Computed values

According to PBEsol, the band of the twist of SiH2 bonded to two Si (one mode per cell) at the reacting site before the step H* + H* → H2(g) (with one atom from each of two neighbouring top atoms that aren't dimerised (SiH-H and GeH-H); each site atom also has an outer H) on H-passivated Si(001)-2×1 (supercell cross-section 2.4 nm²) has a harmonic normal-mode frequency of 577 cm⁻¹.